{"formula": "intermediate in the aqueous oxidation of the Ge-Ge bond of Ge(GeH3)(OH)2-GeH3 (a cluster model of germanium) by peracetic acid", "case": "3 further explicit waters, etchant at 1 mol/L, multistep oxidation; at this point: adduct", "xc": "ωB97M-V/SMD//B3LYP-D4", "Wiberg index of the scissile Ge–Ge bond to the leaving group": 0.93, "IAO charge on the central Ge atom [e]": 0.90, "intrinsic atomic orbital (IAO) charge of the departing germanium [e]": 0.25}
{"formula": "the transition state in the aqueous oxidation of the Ge-Ge bond of GeH(GeH3)(SiH3)-GeH3 (a cluster model of SiGe) by peracetic acid", "case": "3 further explicit waters, etchant at 1 mol/L, one-step oxidation; at this point: 2 Ge-O bonds form, Ge-Ge breaks and O-O breaks", "xc": "ωB97M-V/SMD//B3LYP-D4", "remark": "probably too high, as this functional overestimates saddles with a long O-O bond", "Wiberg index of the scissile Ge–Ge bond to the leaving group": 0.72, "IAO charge on the central Ge atom [e]": 0.04, "intrinsic atomic orbital (IAO) charge of the departing germanium [e]": 0.39, "Wiberg bond order of the Ge–O bond being formed": 0.17}
{"formula": "the first transition state in the aqueous cleavage of the Ge-Ge bond of GeH(OH)2-GeH3 (a cluster model of germanium) by HF2⁻", "case": "3 further explicit waters, etchant at 1 mol/L, associative path; at this point: Ge-F forms", "xc": "ωB97M-V/SMD//B3LYP-D4", "Wiberg index of the scissile Ge–Ge bond to the leaving group": 0.95, "IAO charge on the central Ge atom [e]": 1.04, "intrinsic atomic orbital (IAO) charge of the departing germanium [e]": 0.27, "Wiberg bond order of the Ge–F bond being formed": 0.12}
{"formula": "first intermediate in the aqueous cleavage of the Ge-Ge bond of GeHF2-GeH3 (a cluster model of germanium) by HF2⁻", "case": "3 further explicit waters, etchant at 1 mol/L, associative path; at this point: adduct", "xc": "ωB97M-V/SMD//B3LYP-D4", "Wiberg index of the scissile Ge–Ge bond to the leaving group": 0.94, "IAO charge on the central Ge atom [e]": 1.14, "intrinsic atomic orbital (IAO) charge of the departing germanium [e]": 0.25}
{"formula": "transition state in the aqueous oxidation of the Ge-Ge bond of GeH2(GeH3)-GeH3 (a cluster model of germanium) by H2O2 with H3O⁺", "case": "3 further explicit waters, etchant at 1 mol/L, its parts already together, one-step oxidation; at this point: 2 Ge-O bonds form, Ge-Ge breaks, O-O breaks and H transfer", "xc": "ωB97M-V/SMD//B3LYP-D4", "remark": "probably too high, as this functional overestimates saddles with a long O-O bond", "Wiberg index of the scissile Ge–Ge bond to the leaving group": 0.77, "IAO charge on the central Ge atom [e]": 0.21, "intrinsic atomic orbital (IAO) charge of the departing germanium [e]": 0.36, "Wiberg bond order of the Ge–O bond being formed": 0.20}
{"formula": "second transition state in the aqueous cleavage of the Ge-Ge bond of GeH(GeH3)(OH)-GeH3 (a cluster model of germanium) by OH⁻", "case": "3 further explicit waters, etchant at 1 mol/L, associative path; at this point: Ge-Ge breaks", "xc": "ωB97M-V/SMD//B3LYP-D4", "Wiberg index of the scissile Ge–Ge bond to the leaving group": 0.30, "IAO charge on the central Ge atom [e]": 0.94, "intrinsic atomic orbital (IAO) charge of the departing germanium [e]": -0.31}
{"formula": "first intermediate in the aqueous cleavage of the Ge-Ge bond of Ge(OGeH3)3-GeH3 (a cluster model of germanium under its native oxide) by OH⁻", "case": "3 further explicit waters, etchant at 1 mol/L, associative path; at this point: adduct", "xc": "ωB97M-V/SMD//B3LYP-D4", "Wiberg index of the scissile Ge–Ge bond to the leaving group": 0.88, "IAO charge on the central Ge atom [e]": 1.31, "intrinsic atomic orbital (IAO) charge of the departing germanium [e]": 0.21}
{"formula": "intermediate in the aqueous oxidation of the Ge-Ge bond of GeHF2-GeH3 (a cluster model of germanium) by H2O2", "case": "3 further explicit waters, etchant at 1 mol/L, multistep oxidation; at this point: adduct", "xc": "ωB97M-V/SMD//B3LYP-D4", "Wiberg index of the scissile Ge–Ge bond to the leaving group": 0.94, "IAO charge on the central Ge atom [e]": 1.08, "intrinsic atomic orbital (IAO) charge of the departing germanium [e]": 0.27, "WBI(Ge–O, new bond)": 0.59}
{"formula": "the second transition state in the aqueous oxidation of the Ge-Ge bond of Ge(OH)3-GeH3 (a cluster model of germanium) by peracetic acid", "case": "3 further explicit waters, etchant at 1 mol/L, multistep oxidation; at this point: Ge-O forms, Ge-Ge breaks and O-O breaks", "xc": "ωB97M-V/SMD//B3LYP-D4", "Wiberg index of the scissile Ge–Ge bond to the leaving group": 0.63, "IAO charge on the central Ge atom [e]": 1.43, "intrinsic atomic orbital (IAO) charge of the departing germanium [e]": 0.28}
{"formula": "first intermediate in the aqueous cleavage of the Ge-Ge bond of Ge(OH)3-GeH3 (a cluster model of germanium) by HF", "case": "3 further explicit waters, etchant at 1 mol/L, associative path; at this point: adduct", "xc": "ωB97M-V/SMD//B3LYP-D4", "Wiberg index of the scissile Ge–Ge bond to the leaving group": 0.90, "IAO charge on the central Ge atom [e]": 1.37, "intrinsic atomic orbital (IAO) charge of the departing germanium [e]": 0.25, "WBI(Ge–F, new bond)": 0.40}
{"formula": "transition state in the aqueous oxidation of the Ge-Ge bond of GeH2(GeH3)-GeH3 (a cluster model of germanium) by HO2⁻", "case": "3 further explicit waters, etchant at 1 mol/L, one-step oxidation; at this point: 2 Ge-O bonds form, Ge-Ge breaks, O-O breaks and H transfer", "xc": "ωB97M-V/SMD//B3LYP-D4", "remark": "probably too high, as this functional overestimates saddles with a long O-O bond", "Wiberg index of the scissile Ge–Ge bond to the leaving group": 0.70, "IAO charge on the central Ge atom [e]": 0.23, "intrinsic atomic orbital (IAO) charge of the departing germanium [e]": 0.40, "Wiberg bond order of the Ge–O bond being formed": 0.29}
{"formula": "transition state in the aqueous cleavage of the Ge-Ge bond of Ge(SiH3)2(OH)-GeH3 (a cluster model of SiGe) by HF", "case": "3 further explicit waters, etchant at 1 mol/L, direct path with no adduct; at this point: Ge-F forms, Ge-Ge breaks and 4 H transfers", "xc": "ωB97M-V/SMD//B3LYP-D4", "Wiberg index of the scissile Ge–Ge bond to the leaving group": 0.13, "IAO charge on the central Ge atom [e]": 0.84, "intrinsic atomic orbital (IAO) charge of the departing germanium [e]": -0.36, "Wiberg bond order of the Ge–F bond being formed": 0.56}
{"formula": "second transition state in the aqueous cleavage of the Ge-Ge bond of Ge(GeH3)(OH)2-GeH3 (a cluster model of germanium) by HF with HCl", "case": "3 further explicit waters, etchant at 1 mol/L, its parts already together, associative path; at this point: Ge-Ge breaks and 2 H transfers", "xc": "ωB97M-V/SMD//B3LYP-D4", "Wiberg index of the scissile Ge–Ge bond to the leaving group": 0.08, "IAO charge on the central Ge atom [e]": 1.37, "intrinsic atomic orbital (IAO) charge of the departing germanium [e]": -0.37}
{"formula": "intermediate in the aqueous cleavage of the Ge-Ge bond of GeH(GeH3)(SiH3)-GeH3 (a cluster model of SiGe) by F⁻", "case": "3 further explicit waters, etchant at 1 mol/L, direct path with no adduct; at this point: with the bond broken and a new group on the center", "xc": "ωB97M-V/SMD//B3LYP-D4", "Wiberg index of the scissile Ge–Ge bond to the leaving group": 0.07, "IAO charge on the central Ge atom [e]": 0.50, "intrinsic atomic orbital (IAO) charge of the departing germanium [e]": -0.32, "WBI(Ge–F, new bond)": 0.47}
{"formula": "second transition state in the aqueous oxidation of the Ge-Ge bond of GeH2(OH)-GeH3 (a cluster model of germanium) by peracetic acid", "case": "3 further explicit waters, etchant at 1 mol/L, multistep oxidation; at this point: Ge-O forms, Ge-Ge breaks, O-O breaks and 4 H transfers", "xc": "ωB97M-V/SMD//B3LYP-D4", "remark": "probably too high, as this functional overestimates saddles with a long O-O bond", "Wiberg index of the scissile Ge–Ge bond to the leaving group": 0.65, "IAO charge on the central Ge atom [e]": 0.80, "intrinsic atomic orbital (IAO) charge of the departing germanium [e]": 0.36}
{"formula": "second transition state in the aqueous cleavage of the Ge-Ge bond of GeH2F-GeH3 (a cluster model of germanium) by HF2⁻", "case": "3 further explicit waters, etchant at 1 mol/L, associative path; at this point: Ge-F forms, Ge-Ge breaks and H transfer", "xc": "ωB97M-V/SMD//B3LYP-D4", "Wiberg index of the scissile Ge–Ge bond to the leaving group": 0.04, "IAO charge on the central Ge atom [e]": 1.28, "intrinsic atomic orbital (IAO) charge of the departing germanium [e]": -0.38, "Wiberg bond order of the Ge–F bond being formed": 0.15}
{"formula": "the second transition state in the aqueous oxidation of the Ge-Ge bond of Ge(GeH3)(OH)2-GeH3 (a cluster model of germanium) by ClO⁻", "case": "3 further explicit waters, etchant at 1 mol/L, multistep oxidation; at this point: Ge-O forms, Ge-Ge breaks and O-Cl breaks", "xc": "ωB97M-V/SMD//B3LYP-D4", "Wiberg index of the scissile Ge–Ge bond to the leaving group": 0.67, "IAO charge on the central Ge atom [e]": 1.03, "intrinsic atomic orbital (IAO) charge of the departing germanium [e]": 0.25}
{"formula": "the second transition state in the aqueous cleavage of the Ge-Ge bond of GeF3-GeH3 (a cluster model of germanium) by HF", "case": "3 further explicit waters, etchant at 1 mol/L, associative path; at this point: Ge-O forms, Ge-Ge breaks and H transfer", "xc": "ωB97M-V/SMD//B3LYP-D4", "Wiberg index of the scissile Ge–Ge bond to the leaving group": 0.40, "IAO charge on the central Ge atom [e]": 1.68, "intrinsic atomic orbital (IAO) charge of the departing germanium [e]": 0.28, "Wiberg bond order of the Ge–O bond being formed": 0.39}
{"formula": "the intermediate in the aqueous oxidation of the Ge-Ge bond of GeH(GeH3)F-GeH3 (a cluster model of germanium) by H2O2", "case": "3 further explicit waters, etchant at 1 mol/L, multistep oxidation; at this point: adduct", "xc": "ωB97M-V/SMD//B3LYP-D4", "Wiberg index of the scissile Ge–Ge bond to the leaving group": 0.95, "IAO charge on the central Ge atom [e]": 0.58, "intrinsic atomic orbital (IAO) charge of the departing germanium [e]": 0.24, "WBI(Ge–O, new bond)": 0.44}
{"formula": "fifth intermediate in the aqueous oxidation of the Ge-Ge bond of GeF3-GeH3 (a cluster model of germanium) by HO2⁻", "case": "3 further explicit waters, etchant at 1 mol/L, multistep oxidation; at this point: adduct", "xc": "ωB97M-V/SMD//B3LYP-D4", "Wiberg index of the scissile Ge–Ge bond to the leaving group": 0.89, "IAO charge on the central Ge atom [e]": 1.45, "intrinsic atomic orbital (IAO) charge of the departing germanium [e]": 0.31, "WBI(Ge–O, new bond)": 0.33}
{"formula": "the intermediate in the aqueous cleavage of the Ge-Ge bond of Ge(GeH3)(SiH3)(OH)-GeH3 (a cluster model of SiGe) by F⁻", "case": "3 further explicit waters, etchant at 1 mol/L, direct path with no adduct; at this point: with the bond broken and a new group on the center", "xc": "ωB97M-V/SMD//B3LYP-D4", "Wiberg index of the scissile Ge–Ge bond to the leaving group": 0.04, "IAO charge on the central Ge atom [e]": 0.91, "intrinsic atomic orbital (IAO) charge of the departing germanium [e]": -0.40, "WBI(Ge–F, new bond)": 0.55}
{"formula": "transition state in the aqueous cleavage of the Ge-Ge bond of GeH2(GeH3)-GeH3 (a cluster model of germanium) by two HF", "case": "3 further explicit waters, etchant at 1 mol/L, its parts already together, direct path with no adduct; at this point: Ge-F forms, Ge-Ge breaks and 5 H transfers", "xc": "ωB97M-V/SMD//B3LYP-D4", "Wiberg index of the scissile Ge–Ge bond to the leaving group": 0.10, "IAO charge on the central Ge atom [e]": 0.69, "intrinsic atomic orbital (IAO) charge of the departing germanium [e]": -0.22, "Wiberg bond order of the Ge–F bond being formed": 0.52}
{"formula": "the intermediate in the aqueous oxidation of the Ge-Ge bond of GeH2(OH)-GeH3 (a cluster model of germanium) by peracetic acid", "case": "3 further explicit waters, etchant at 1 mol/L, multistep oxidation; at this point: adduct", "xc": "ωB97M-V/SMD//B3LYP-D4", "Wiberg index of the scissile Ge–Ge bond to the leaving group": 0.97, "IAO charge on the central Ge atom [e]": 0.65, "intrinsic atomic orbital (IAO) charge of the departing germanium [e]": 0.26}
{"formula": "second transition state in the aqueous cleavage of the Ge-Ge bond of Ge(GeH3)(OH)2-GeH3 (a cluster model of germanium) by H3PO4", "case": "3 further explicit waters, etchant at 1 mol/L, associative path; at this point: Ge-Ge breaks", "xc": "ωB97M-V/SMD//B3LYP-D4", "Wiberg index of the scissile Ge–Ge bond to the leaving group": 0.24, "IAO charge on the central Ge atom [e]": 1.26, "intrinsic atomic orbital (IAO) charge of the departing germanium [e]": -0.27}
{"formula": "GeH(GeH3)F-GeH3(aq)", "case": "before any attack on the bond shown by the dash", "xc": "ωB97M-V/SMD//B3LYP-D4", "Wiberg index of the scissile Ge–Ge bond to the leaving group": 0.97, "IAO charge on the central Ge atom [e]": 0.63, "intrinsic atomic orbital (IAO) charge of the departing germanium [e]": 0.28, "E_HOMO [eV]": -9.342, "E(LUMO) (may correspond to a diffuse state) [eV]": 1.012}
{"formula": "Ge(OH)3-GeH3(aq)", "case": "before any attack on the bond shown by the dash", "xc": "ωB97M-V/SMD//B3LYP-D4", "Wiberg index of the scissile Ge–Ge bond to the leaving group": 0.90, "IAO charge on the central Ge atom [e]": 1.37, "intrinsic atomic orbital (IAO) charge of the departing germanium [e]": 0.26, "E_HOMO [eV]": -9.989, "E(LUMO) (may correspond to a diffuse state) [eV]": 0.733}
{"formula": "first transition state in the aqueous cleavage of the Ge-Ge bond of Ge(OH)2-Ge on an edge of a ten-atom cage cut from germanium and capped with H, as on a (100) face (a cluster model of germanium) by HF", "case": "3 further explicit waters, etchant at 1 mol/L, associative path; at this point: Ge-F forms and 2 H transfers", "xc": "ωB97M-V/SMD//B3LYP-D4", "Wiberg index of the scissile Ge–Ge bond to the leaving group": 0.91, "IAO charge on the central Ge atom [e]": 0.95, "intrinsic atomic orbital (IAO) charge of the departing germanium [e]": 0.02, "Wiberg bond order of the Ge–F bond being formed": 0.25}
{"formula": "aqueous GeH2F-GeH3", "case": "before any attack on the bond shown by the dash", "xc": "ωB97M-V/SMD//B3LYP-D4", "Wiberg index of the scissile Ge–Ge bond to the leaving group": 0.97, "IAO charge on the central Ge atom [e]": 0.77, "intrinsic atomic orbital (IAO) charge of the departing germanium [e]": 0.28, "E_HOMO [eV]": -9.987, "E(LUMO) (may correspond to a diffuse state) [eV]": 1.102}